{"compound": "BaAu4Si", "space_group": "Cmcm", "method": "DFT-r2SCAN", "volume [Å³/atom]": 23}
{"compound": "monoclinic TaBi₂AgO₆", "space_group": "P2₁/c, No. 14", "method": "DFT-r2SCAN", "mean Bader basin volume (Ag) [Å³]": 19.8, "mean Bader basin volume (Bi) [Å³]": 18.4, "mean Bader basin volume (Ta) [Å³]": 9.1, "mean Bader basin volume (O) [Å³]": 13.6}
{"compound": "tetragonal SnHfMnO₆", "space_group": "P4₂nm, No. 102", "method": "r²SCAN+U", "bulk over shear modulus": 2.04, "longitudinal sound speed [km/s]": 7.07, "transverse sound speed [km/s]": 3.85, "mean sound speed [km/s]": 4.29, "Debye temperature [K]": 570, "minimum lattice thermal conductivity [W/(m K)]": 1.6}
{"compound": "monoclinic zirconium tetrachloride", "space_group": "P2/c, No. 13", "method": "r²SCAN+rVV10", "electron effective mass [m_e]": 4.50}
{"compound": "ferroelectric RDP (rubidium dihydrogen phosphate)", "method": "DFT-r2SCAN", "mean Bader charge (Rb) [e]": 0.90, "mean Bader charge (H) [e]": 0.67, "mean Bader charge (P) [e]": 3.86, "mean Bader charge (O) [e]": -1.53}
{"compound": "SiSe2", "space_group": "P-4m2", "method": "r²SCAN+rVV10", "field gradient Vzz (Si) [×10²¹ V/m²]": 0.172, "field gradient's asymmetry (Si)": 0.00, "field gradient Vzz (Se) [×10²¹ V/m²]": -40.0, "field gradient's asymmetry (Se)": 0.47}
{"compound": "Pb2LaF11", "space_group": "Ibam", "method": "DFT-r2SCAN", "electrons per atom (filled shells, Pb 6s)": 0.8, "band centre from the valence band top (filled shells, Pb 6s) [eV]": -6.25, "electrons per atom (filled shells, Pb 6p)": 0.6, "band centre from the valence band top (filled shells, Pb 6p) [eV]": -3.05, "electrons per atom (filled shells, La 5d)": 0.8, "band centre from the valence band top (filled shells, La 5d) [eV]": -2.14}
{"compound": "tetragonal Os₂NdSi₂", "space_group": "I4/mmm, No. 139", "method": "DFT-r2SCAN", "formation energy [eV/atom]": -0.8}
{"compound": "cubic InSc₃P", "space_group": "Pm-3m, No. 221", "method": "DFT-r2SCAN", "unscreened plasma energy of free electrons [eV]": 2.46, "lowest plasmon [eV]": 7.06, "sunlight absorbed by an opaque piece [%]": 49, "daylight through a 10 nm film [%]": 21, "mean interband ε2 from 800 to 2500 nm": 15}
{"compound": "orthorhombic Cr₂YS₄", "space_group": "Imma, No. 74", "method": "r²SCAN shifted to the HSE06 gap", "computed onset above band gap [eV]": 0.36, "onset of direct absorption at 10 per μm [eV]": 2.21, "direct absorption at 589 nm [per μm]": 4.3, "efficiency of an ideal solar cell 0.5 μm thick by direct absorption [%]": 17.8}
{"compound": "orthorhombic Pd₅SrTe₂", "space_group": "Immm, No. 71", "method": "DFT-r2SCAN", "formation energy [eV/atom]": -0.5}
{"compound": "tetragonal UMnMgO₆", "space_group": "P4₂nm, No. 102", "method": "r²SCAN+U", "Curie temperature [K]": 14, "mean field temperature [K]": 18, "Curie Weiss temperature [K]": 18, "magnon bandwidth [meV]": 5.2, "spin wave stiffness [meV Å²]": 15, "exchange stiffness [pJ/m]": 0.18}
{"compound": "rhombohedral CuIrSr₂", "space_group": "R3m, No. 160", "method": "r²SCAN+rVV10", "resistivity times mean free path along worst axis [×10⁻¹⁶ Ω m²]": 39.6}
{"compound": "orthorhombic AlYSe₃", "space_group": "Cmc2₁, No. 36", "method": "r²SCAN+rVV10", "electron effective mass [m_e]": 0.65}
{"compound": "cubic RuFeZrSc", "space_group": "F-43m, No. 216", "method": "DFT-r2SCAN", "electrons per atom (filled shells, Sc 3d)": 1.9, "band centre from the Fermi level (filled shells, Sc 3d) [eV]": -1.72, "electrons per atom (filled shells, Zr 4d)": 3.1, "band centre from the Fermi level (filled shells, Zr 4d) [eV]": -2.05, "electrons per atom (filled shells, Fe 3d)": 7.0, "band centre from the Fermi level (filled shells, Fe 3d) [eV]": -0.92}
{"compound": "C20H18N4O15P2V4", "space_group": "P-1", "method": "r²SCAN+rVV10", "largest spin moment within a sphere [μB]": 0.64}
{"compound": "tetragonal Co₉MoTa₂", "space_group": "P4/mmm, No. 123", "method": "DFT-r2SCAN", "mean Bader basin volume (Ta) [Å³]": 12.2, "mean Bader basin volume (Mo) [Å³]": 12.6, "mean Bader basin volume (Co) [Å³]": 11.4}
{"compound": "CaBi2F12", "space_group": "P-1", "method": "r²SCAN+rVV10", "electron mass (at 8° from [101]) [m_e]": 1.2, "electron mass (at 8° from the normal to the ac plane) [m_e]": 1.2, "electron mass (at 28° from [10−1]) [m_e]": 1.3}
{"compound": "Ni8RhS8", "space_group": "Fm-3m", "method": "DFT-r2SCAN", "colour CIELAB (L*)": 80, "colour CIELAB (a*)": -4, "colour CIELAB (b*)": 5, "colour CIELAB (C*)": 6}
{"compound": "2H-TaLiSe₂", "method": "DFT-r2SCAN", "computed least direct gap [eV]": 1.55, "computed band gap with spin-orbit coupling [eV]": 0.76}
{"compound": "CaScIO6", "space_group": "P-31c", "method": "DFT-r2SCAN", "formation energy [eV/atom]": -2.1}
{"compound": "tetragonal AlCu₃", "space_group": "I4/mmm, No. 139", "method": "DFT-r2SCAN", "elastic constant (C11) [GPa]": 163, "elastic constant (C12) [GPa]": 150, "elastic constant (C13) [GPa]": 140, "elastic constant (C33) [GPa]": 175, "elastic constant (C44) [GPa]": 93.8, "elastic constant (C66) [GPa]": 110}
{"compound": "tetragonal RuNi₃La₂As₄", "space_group": "P-4m2, No. 115", "method": "DFT-r2SCAN", "band centre from the Fermi level (filled shells, Ru 4d) [eV]": -2.40, "electrons per atom (filled shells, As 4s)": 1.5, "band centre from the Fermi level (filled shells, As 4s) [eV]": -11.77, "electrons per atom (filled shells, As 4p)": 3.6, "band centre from the Fermi level (filled shells, As 4p) [eV]": -4.21}
{"compound": "hexagonal Nb₃CaSe₆", "space_group": "P6₃/mcm, No. 193", "method": "DFT-r2SCAN", "reflectance (450 nm) [%]": 38, "reflectance (550 nm) [%]": 40, "reflectance (633 nm) [%]": 37, "reflectance (650 nm) [%]": 36}
{"compound": "LiHgCl3", "space_group": "Cmc21", "method": "r²SCAN+rVV10", "mean Bader charge (Li) [e]": 0.91, "mean Bader charge (Hg) [e]": 0.93, "mean Bader charge (Cl) [e]": -0.61}
{"compound": "tetragonal Mn₂LaSr₂O₇", "space_group": "I4mm, No. 107", "method": "r²SCAN+U", "formation energy [eV/atom]": -2.9}
{"compound": "monoclinic In₃PdSr₃", "space_group": "C2/m, No. 12", "method": "DFT-r2SCAN", "mean Bader charge (Sr) [e]": 1.32, "mean Bader charge (Pd) [e]": -1.23, "mean Bader charge (In) [e]": -0.91}
{"compound": "rhombohedral CrV₃", "space_group": "R-3m, No. 166", "method": "DFT-r2SCAN", "wavelength (dip in reflectance) [nm]": 390, "reflectance (dip in reflectance) [%]": 55}
{"compound": "orthorhombic LaGeSb", "space_group": "Cmcm, No. 63", "method": "r²SCAN+rVV10", "elastic constant (C11) [GPa]": 124, "elastic constant (C12) [GPa]": 44.0, "elastic constant (C13) [GPa]": 51.5, "elastic constant (C22) [GPa]": 104, "elastic constant (C23) [GPa]": 36.3, "elastic constant (C33) [GPa]": 136}
{"compound": "Fr2TlAuCl6", "space_group": "Fm-3m", "method": "r²SCAN+rVV10", "states at Fermi level with spin-orbit coupling [per eV per atom]": 0.28}
{"compound": "orthorhombic Ir₅W₃", "space_group": "Cmmm, No. 65", "method": "DFT-r2SCAN", "states at the Fermi level [per eV per atom]": 0.57}
{"compound": "tetragonal Al₈Sr", "space_group": "I4/mmm, No. 139", "method": "DFT-r2SCAN", "states at the Fermi level per eV per atom of its element (Sr 4d)": 0.34, "states at the Fermi level per eV per atom of its element (Al 3p)": 0.24}